Simulation summary

DD-RSH-CAM predicts that the Hf_Be defect in wurtzite beryllium monoxide has a Hf–O nearest-neighbour bond length for charge +2 of 1.91 angstrom, a Δr(Hf) from the lattice site, q = +2 of 0.17 angstrom, a Hf–O nearest-neighbour bond length for charge +1 of 1.93 angstrom, a Δr(Hf) from the lattice site, q = +1 of 0.25 angstrom, a Hf–O nearest-neighbour bond length for charge 0 of 2.02 angstrom and a Δr(Hf) from the lattice site, q = 0 of 0.30 angstrom.
DFT-HSE06 predicts that the Hf_Ti defect in rutile titanium(IV) oxide (remark: this charge state isn't settled) has a Hf–O nearest-neighbour bond length for charge +2 of 1.96 angstrom, a Δr(Hf) from the lattice site, q = +2 of 0.39 angstrom, a Hf–O nearest-neighbour bond length for charge 0 of 2.06 angstrom and a Δr(Hf) from the lattice site, q = 0 of 0.00 angstrom.
DD-RSH-CAM predicts that the Hf_Ti defect in tetragonal perovskite lead titanium oxide has a Hf–O nearest-neighbour bond length for charge 0 of 1.91 angstrom and a Δr(Hf) from the lattice site, q = 0 of 0.03 angstrom.